DFT results

r2SCAN meta-GGA run on Mg3RhZn intermetallic (space group Pmmn) finished: C44 = 1.6 GPa, C55 = 30.5 GPa, C66 = 29.6 GPa
r2SCAN meta-GGA run on FePd2Zn intermetallic (space group P4/mmm) finished: average net Bader charge per Fe atom = 0.64 e, average net Bader charge per Pd atom = -0.54 e, average net Bader charge per Zn atom = 0.43 e
r2SCAN meta-GGA run on Ta3Nb2Mo (space group P21/m) finished: ε2 at 0.5 eV excluding the intraband (Drude) term = 155, ε2 at 0.75 eV excluding the intraband (Drude) term = 77, ε2 at 1 eV excluding the intraband (Drude) term = 33, ε2 at 1.25 eV excluding the intraband (Drude) term = 20, ε2 at 1.5 eV excluding the intraband (Drude) term = 16, ε2 at 2 eV excluding the intraband (Drude) term = 18
r2SCAN meta-GGA run on Zn2Sn3O8 (space group C2/m) finished: average net Bader charge per Zn atom = 1.35 e, average net Bader charge per Sn atom = 2.54 e, average net Bader charge per O atom = -1.29 e
r2SCAN meta-GGA run on calcium cobalt rhodium boride (Ca2Co2Rh3B4) (space group Fmmm) finished: electronic density of states at the Fermi level N(EF) = 0.38 per eV per atom
r2SCAN+U run on calcium lanthanum vanadium oxide (CaLaV2O6) (space group Pm) finished: C46 = -4.9 GPa
r2SCAN meta-GGA run on Mg2CoGa8 (space group P4/mmm) finished: atomic volume = 17 Å3/atom
r2SCAN meta-GGA run on Ru3Rh intermetallic (space group P6_3/mmc) finished: ε2 at 0.5 eV excluding the intraband (Drude) term = 93, ε2 at 0.75 eV excluding the intraband (Drude) term = 54, ε2 at 1 eV excluding the intraband (Drude) term = 46, ε2 at 1.25 eV excluding the intraband (Drude) term = 55, ε2 at 1.5 eV excluding the intraband (Drude) term = 50, ε2 at 2 eV excluding the intraband (Drude) term = 55
r2SCAN+rVV10 run on AcAu2Br8 (space group I422) finished: shortest Au–Br distance = 2.51 Å, shortest Ac–Br distance = 3.15 Å
r2SCAN meta-GGA run on La4Pd12Sn (space group Im-3m) finished: electron occupation of the 5s subshell per tin atom = 1.3, band center ε_5s − EF of occupied Sn states = -8.28 eV, electron occupation of the 5p subshell per tin atom = 2.8, band center ε_5p − EF of occupied Sn states = -3.08 eV
r2SCAN meta-GGA run on CaCu2 intermetallic (space group P6/mmm) finished: average QTAIM atomic volume of Ca = 14.1 Å^3, average QTAIM atomic volume of Cu = 21.9 Å^3
r2SCAN meta-GGA run on Mn2SnS4 (space group Cmmm) finished: average QTAIM atomic volume of Mn = 11.6 Å^3, average QTAIM atomic volume of Sn = 14.0 Å^3, average QTAIM atomic volume of S = 25.9 Å^3
r2SCAN meta-GGA run on strontium rhodium bismuth antimonide (Sr2Rh4BiSb3) (space group P-4m2) finished: EFG tensor eigenvalue Vzz for Sr = 1.46 ×10²¹ V/m², EFG asymmetry parameter η at the Sr site = 0.23, Sr quadrupolar coupling constant CQ (absolute value) = 10.8 MHz, Sr NQR frequency ν_NQR (highest line) = 1.79 MHz, EFG tensor eigenvalue Vzz for Bi = -46.2 ×10²¹ V/m², EFG asymmetry parameter η at the Bi site = 0.00
r2SCAN shifted to the HSE06 gap run on K2Ti2O5 (potassium dititanate) (space group C2/m) finished: static index of refraction (electronic only) = 1.83, ε_inf = 3.34, refractive index at 589 nm = 1.86, long-wavelength birefringence = 0.132, optical anisotropy Δn (589 nm) = 0.139, constringence = 32
r2SCAN + SOC run on ThV2O6(SeO3) (space group Pbcm) finished: valence-band spin-splitting energy = 0.00 meV, coefficient α of the SOC-induced valence-band spin splitting = 0.00 eV Å, conduction-band spin splitting Δc = 0.00 meV, k-linear conduction-band spin-splitting coefficient = 0.00 eV Å
r2SCAN meta-GGA run on ScPd4Ag3 (space group I4/mmm) finished: Fermi-level DOS projected onto Sc 3d orbitals (per eV per Sc atom) = 0.31, Fermi-level DOS projected onto Pd 4d orbitals (per eV per Pd atom) = 0.18, Fermi-level DOS projected onto Ag 4d orbitals (per eV per Ag atom) = 0.088